Calculated properties

HfPtZn (space group No. 189) by PBEsol => bulk modulus 170 GPa
galena (PbS) (space group Fm-3m), W substituting for Pb, 1 in 16 by SevenNet-0 (machine-learned potential) => ΔE_sub 1.9 eV
(001) B19′ NiTi surface, slab thickness = 18.6 Å by r2SCAN+rVV10 => vacuum work function 4.1 eV
(10-10) La3ZnIn2 surface (space group No. 164), slab thickness = 9.4 Å by HISS => electronic DOS in a window of about ±0.2 eV centered on the Fermi energy 0.665 states/eV per atom
(110) MgVO3 surface (space group No. 63), slab thickness = 18.6 Å by HSE06 => E_vac − E_CBM 2.2 eV
Na2LiPSe4 (space group I-4), (100) surface, 3.6 Å film by HSE06 => γ_surf 0.2 J m⁻²
Ni3Si (space group Pm-3m), Ir substituting for Si, 1 in 8 by optB88-vdW (remark: doubtful: it includes the strain energy of another functional's geometry) => ΔE_sub 2.4 eV
U3Fe2PtGa3 (space group No. 174) by SOGGA => formation energy from the elements -0.3 eV/atom